Simulation summary

| formula | space group | case | method | remark | result |
|---|---|---|---|---|---|
| XeF2 | I4/mmm | at 2 GPa | MACE-MPA-0+D3(BJ) (machine-learned potential) | - | volume 19.8 Å³ per atom |
| Ta5Mo | P-3m1 | - | HSE06 hybrid DFT | - | calculated band-gap energy 0.00 eV |
| Ti2SSe3 | Cm, #8 | - | r2SCAN+rVV10 | doubtful: it includes the strain energy of another functional's geometry | ΔE vs. Pmm2 order -4.484 meV atom⁻¹ |
| WMoCr2C2 | Pm, #6 | - | HSE06 hybrid DFT | - | volume 10.9 Å³ per atom |